Computed values

Within the Bethe-Salpeter equation (on r2SCAN's bands), SrCaAs2O7 in C2 (gap: G0W0) is found to have a binding energy of the lowest singlet exciton by the Bethe-Salpeter equation of 1.166 eV, a height of the first bright exciton above the lowest singlet of 46 meV, a separation of the lowest singlet from the first that isn't dark of 0.000 meV, a total oscillator strength of the first bright exciton of 0.11 per nm³, a best-polarised oscillator strength of the first bright exciton of 0.3 per nm³ and a height of the lowest singlet exciton above the lowest triplet of 357.2 meV.
Sc2Br5Cl in Cm was studied in the Bethe-Salpeter equation (on r2SCAN's bands), where its binding energy of the lowest singlet exciton by the Bethe-Salpeter equation equals 0.971 eV, its height of the first bright exciton above the lowest singlet equals 133 meV and its height of the lowest singlet exciton above the lowest triplet equals 59.8 meV.
Within the Bethe-Salpeter equation (on r2SCAN's bands), PbSeO3 in No. 11 is found to have a binding energy of the lowest singlet exciton by the Bethe-Salpeter equation of 0.322 eV.
Within the Bethe-Salpeter equation (on r2SCAN's bands), Pb2CaCl6 in No. 189 is found to have a binding energy of the lowest singlet exciton by the Bethe-Salpeter equation of 0.268 eV, a height of the first bright exciton above the lowest singlet of 47 meV, a total oscillator strength of the first bright exciton of 1.36 per nm³, a best-polarised oscillator strength of the first bright exciton of 4.1 per nm³ and a height of the lowest singlet exciton above the lowest triplet of 38.5 meV.
Within the Bethe-Salpeter equation (on r2SCAN's bands), Na2RbPO4 in No. 121 is found to have a binding energy of the lowest singlet exciton by the Bethe-Salpeter equation of 1.179 eV and a height of the lowest singlet exciton above the lowest triplet of 184.2 meV.
KNH2 in No. 11 was studied in the Bethe-Salpeter equation (on r2SCAN's bands), where its binding energy of the lowest singlet exciton by the Bethe-Salpeter equation equals 0.959 eV, its height of the first bright exciton above the lowest singlet equals 0.000 meV, its total oscillator strength of the first bright exciton equals 1.40 per nm³, its best-polarised oscillator strength of the first bright exciton equals 4.2 per nm³ and its height of the lowest singlet exciton above the lowest triplet equals 253.0 meV.
cubic perovskite TiBaO3 (gap: G0W0) was studied in the Bethe-Salpeter equation (on r2SCAN's bands), where its binding energy of the lowest singlet exciton by the Bethe-Salpeter equation equals 0.185 eV, its height of the first bright exciton above the lowest singlet equals 8 meV, its separation of the lowest singlet from the first that isn't dark equals 8 meV, its total oscillator strength of the first bright exciton equals 1.48 per nm³ and its best-polarised oscillator strength of the first bright exciton equals 1.5 per nm³.
Within the Bethe-Salpeter equation (on r2SCAN's bands), RbCuO in Pnma is found to have a binding energy of the lowest singlet exciton by the Bethe-Salpeter equation of 0.647 eV, a height of the first bright exciton above the lowest singlet of 108 meV and a height of the lowest singlet exciton above the lowest triplet of 182.7 meV.
KAs4O6I in No. 191 was studied in the Bethe-Salpeter equation (on r2SCAN's bands), where its binding energy of the lowest singlet exciton by the Bethe-Salpeter equation equals 0.422 eV and its height of the first bright exciton above the lowest singlet equals 0.000 meV.
Ca2LiNS in No. 123 (gap: G0W0) was studied in the Bethe-Salpeter equation (on r2SCAN's bands), where its binding energy of the lowest singlet exciton by the Bethe-Salpeter equation equals 0.158 eV, its separation of the first bright exciton from the lowest singlet equals 0.000 meV, its separation of the lowest singlet from the first that isn't dark equals 0.000 meV, its total oscillator strength of the first bright exciton equals 0.21 per nm³, its best-polarised oscillator strength of the first bright exciton equals 0.3 per nm³ and its height of the lowest singlet exciton above the lowest triplet equals 4.6 meV.
Within the Bethe-Salpeter equation (on r2SCAN's bands), cotunnite (PbCl2) in No. 62 is found to have a binding energy of the lowest singlet exciton by the Bethe-Salpeter equation of 0.432 eV, a height of the first bright exciton above the lowest singlet of 0.000 meV, a total oscillator strength of the first bright exciton of 0.27 per nm³, a best-polarised oscillator strength of the first bright exciton of 0.8 per nm³ and a height of the lowest singlet exciton above the lowest triplet of 302.6 meV.
Cs3RhClF5 in Cm was studied in the Bethe-Salpeter equation (on r2SCAN's bands), where its binding energy of the lowest singlet exciton by the Bethe-Salpeter equation equals 3.875 eV, its separation of the lowest singlet from the first that isn't dark equals 3279 meV and its height of the lowest singlet exciton above the lowest triplet equals 583.3 meV.